First-principles data

| crystal | space group | case | functional | density of states within about 0.4 eV of the Fermi level [states/eV per atom] |
|---|---|---|---|---|
| LaAl | Cmcm, no. 63 | gallium substitutional on aluminum (GaAl) (10-fold site), substituted fraction x = 1/16 | DFT-PBEsol | 0.694 |
| A15 Mo3Ge | - | vanadium substitutional on molybdenum, substituted fraction x = 1/24 | DFT-r2SCAN | 0.485 |